Calculations on the (11-20) surface of BaV2F6 (P-31m) (11.0 Å film) with HISS (remark: not the ground state) yield an electron affinity of 1.58 eV.

With HISS, we obtain for a sheet of YHBrI (P63mc) (3 layers) (remark: doubtful) an electron affinity of 2.29 eV.

With HSE06, we obtain for monoclinic MgSbSe2Br(010) surface (#12) (7.9 Å thin film) an electron affinity of 3.79 eV.

Calculations on the (100) surface of Na2TlPS4 (I-42m) (3.5 Å film) with SOGGA yield an electron affinity of 3.53 eV.

With r²SCAN+D3(BJ), we obtain for tetragonal AuAsO4(100) surface (#82) (15.1 Å thin film) an electron affinity of 6.21 eV.

Calculations on monoclinic LiMgCl2Br(010) surface (#11) (11.3 Å thin film) with HSE06 yield an electron affinity of 1.99 eV.

With HSE06, we obtain for hexagonal SnGe(10-11) surface (#194) (d_slab = 10.9 Å, hydrogen termination) an electron affinity of 3.62 eV.

Calculations on rhombohedral In3GaPSb3(11-20) surface (#160) (8.8 Å thin film) with HSE06 yield an electron affinity of 3.63 eV.

Calculations on monoclinic MgSe2(001) surface (#12) (9.7 Å thin film) with HISS+SOC yield an electron affinity of 4.24 eV.

With SCAN+rVV10, we obtain for monoclinic BaCuBSe3(001) surface (#12) (14.1 Å thin film) an electron affinity of 3.28 eV.

Calculations on cubic NaCrF6(001) surface (#225) (4.1 Å thin film) with r²SCAN+rVV10 yield an electron affinity of 7.36 eV.

Calculations on tetragonal RbLiSe(100) surface (#129) (6.8 Å thin film) with LDA yield an electron affinity of 2.51 eV.

With PBEsol+D3, we obtain for orthorhombic CaAg2GeF8(010) surface (#65) (11.4 Å thin film) an electron affinity of 4.50 eV.

Calculations on the (100) surface of BaNb2O6 (Pbam) (12.1 Å film) with r²SCAN yield an electron affinity of 3.42 eV.

Calculations on monoclinic CaHOAt(010) surface (#12) (8.3 Å thin film) with TM yield an electron affinity of 2.20 eV.

With HSE06, we obtain for trigonal Cd5ZnTe6(10-10) surface (#157) (13.6 Å thin film) an electron affinity of 3.61 eV.